Formula & Case & Functional & Remark & Result \\
\hline
NO adsorbed on Si(110), with one H on each top Si atom & coverage 0.80 per nm², intact & ωB97M-V//r²SCAN+rVV10 & not checked against measurements; at best metastable, as a reacted form is lower in r2SCAN+rVV10 & E_slab+ads − E_slab − E_ads,free -0.11 eV \\
hexafluoroacetylacetone (enol) adsorbed on hydroxylated monoclinic HfO2(001), with 7.6 bridging OH per nm² & associative (non-dissociative) adsorption at 0.95 nm⁻² & ωB97M-V//r²SCAN+rVV10 & not checked against measurements; at best metastable, as a reacted form is lower in r2SCAN+rVV10 & E_slab+ads − E_slab − E_ads,free -1.41 eV \\
SiCl4(ads) on TiSi2(111) (C54 phase, Si-terminated, precovered with N(CH3)2 at 3.7 × 10¹⁴ cm⁻²) & 1.36 nm² surface supercell & optB88-vdW//rev-vdW-DF2 & the same calculation in rev-vdW-DF2 missed its lab check on clean surfaces & chemisorption or physisorption energy (negative if bound) -0.50 eV; change in adsorbate binding energy from the clean surface (positive = weakened, negative = strengthened) -0.01 eV \\
atomic F adsorbed on Ru/Si-terminated CsCl-type RuSi(110) precovered with 14.4 Si per nm² & 0.97 nm² surface supercell & optB88-vdW//rev-vdW-DF2 & the same calculation in rev-vdW-DF2 missed its lab check on clean surfaces; the surface itself rearranges & chemisorption or physisorption energy (negative if bound) -5.26 eV; change in adsorbate binding energy from the clean surface (positive = weakened, negative = strengthened) -0.46 eV \\